Simulation summary

Within r²SCAN on HSE06 geometries, the (C_O + Zr_Al) complex in corundum (Al2O3) (charge 0, spin 1/2, about C1 symmetry, nucleus: O with 4 Al at 1.85 to 2.01 Å, 2.66 Å from the atom with the most spin) (remark: in a test radical the isotropic part was over 25% off the all-electron value) is found to have a ¹⁷O Fermi contact term of -16.7 MHz and an anisotropic ¹⁷O hyperfine coupling constant b (A∥ = a + 2b) of -6.19 MHz.

Within PBEsol on HSE06 geometries, a Ni_Zr center in m-ZrO2 (charge -1, spin 1/2, about C1 symmetry, nucleus: O with 1 Ni at 2.00 Å and 3 Zr at 2.18 to 2.30 Å, 2.0 Å from the atom with the most spin) is found to have a ¹⁷O Fermi contact term of -5.56 MHz, an anisotropic ¹⁷O hyperfine coupling constant b (A∥ = a + 2b) of 1.63 MHz, a quadrupolar coupling constant χ of oxygen-17 of -4.00 MHz and a Voronoi spin population of the atom of -0.005 electrons.

Within r²SCAN on HSE06 geometries, the (C_O + S_O) complex in monoclinic HfO2 (space group P2_1/c) (charge +1, spin 1/2, on the O site with 3 Hf at a mean 2.08 Å and the O site with 3 Hf at a mean 2.08 Å, about C1 symmetry, nucleus: O with 3 Hf at 2.04 to 2.14 Å, 2.77 Å from the atom with the most spin) (remark: in a test radical the isotropic part was over 25% off the all-electron value) is found to have a ¹⁷O Fermi contact term of -10.7 MHz and an anisotropic ¹⁷O hyperfine coupling constant b (A∥ = a + 2b) of -3.49 MHz.